| formula | space group | case | functional | remark | result |
|---|---|---|---|---|---|
| IrGdBr6 | C2, monoclinic | - | r²SCAN+rVV10 | - | monolayer EA 4.21 eV; net magnetisation M of the isolated layer 7 μB per formula unit; layer thickness between outermost atomic planes 3.06 angstrom; interlayer distance in the bulk crystal 6.27 angstrom; nearest atom-pair distance across the interlayer gap 3.76 angstrom |
| AlMnSi | I4mm, tetragonal | N-for-Si substitution (N(Si)) | r²SCAN with HSE06 band edges | further charges may be stable | number of unpaired spins in charge state +1 0.00; number of unpaired spins in charge state -1 0.00; number of unpaired spins in charge state -2 1; number of unpaired spins in charge state -3 2 |
| monoclinic Cu2GeS3 | Cc | (010) surface, ending in half a plane of Cu2S2 over CuGeS2, from the bulk band edges | DFT-HSE06 | - | CBM depth below vacuum 4.5 eV |
| Y3ZnAl2 | P4/mmm | (001) surface, ending in Zn over Y and, on the other side, ending in Y over Al, Y and Al | DFT-r2SCAN | - | average surface energy 1.45 J/m²; tensile surface stress averaged over both faces and all in-plane directions 1.1 N/m |
| WBa2O3F4 | Cc, monoclinic | - | r²SCAN with HSE06 band edges | only lower bounds | p-type pinning energy E_pin(p) − E_VBM 2.45 eV; n-type pinning energy below the conduction band minimum 0.02 eV |
| MgSiP2 | Pna21, orthorhombic | Si antisite on the Mg site (Si(Mg)) | r²SCAN with HSE06 band edges | further charges may be stable | transition level ε(2+/+) measured from the VBM 1.30 eV; transition level ε(2+/+) measured down from the CBM 1.25 eV; transition level ε(+/0) measured from the VBM 1.64 eV; transition level ε(+/0) measured down from the CBM 0.91 eV |
| B1 PbS | - | Pb self-interstitial (Pb(i)) | r²SCAN+rVV10 with HSE06 band edges | further charges may be stable | transition level ε(2+/0) measured from the VBM 0.74 eV; transition level ε(2+/0) measured down from the CBM 0.06 eV |
| w-AlN | - | complex formed by a Ge-for-Al substitution and a Zn-for-Al substitution (Ge(Al)–Zn(Al)) | DFT-r2SCAN | - | lowest energy found relative to the nearest-neighbour configuration for defects 4.37 Å apart in charge state 0 0.19 eV |
| Pr4NS3Cl3 | P63mc, hexagonal | (10-10) facet, S-terminated, with 2 Cl beneath | DFT-r2SCAN | 4f levels left out | unoccupied surface-state position below the conduction band edge 0.13 eV; direction-averaged surface stress (tensile positive) 0.4 N/m |
| Ca0.754Mg0.246O | Fm-3m | random alloy | DFT-HSE06 | - | calculated energy gap 5.7 eV |
| alpha-Al2O3 | - | complex formed by a Ge-for-Al substitution and an O monovacancy (Ge(Al)–V(O)) | PBE0 | Ge_Al–v_O(-3) can rearrange into a lower defect; Ge_Al–v_O can rearrange into a lower defect | transition level ε(2-/3-) measured from the VBM 7.41 eV |
| ordered Cd0.2Zn0.8Se0.8S0.2 | Imm2, orthorhombic | In-for-Cd substitution (In(Cd)) | r²SCAN with HSE06 band edges | further charges may be stable | number of unpaired spins in charge state +1 0.00; number of unpaired spins in charge state 0 1 |